Simulation summary

compound  space group  functional  remark  ΔE_mix vs. Immm AuAg2 and Immm CuAg2 [meV/atom]
CuAuAg4  C2/m, no. 12  PBEsol  doubtful: the cell and its end members may not have kept one structure  13.33
CuAu3Ag8  C2/m  r2SCAN+D3(BJ)+SOC  doubtful: the cell and its end members may not have kept one structure  7.629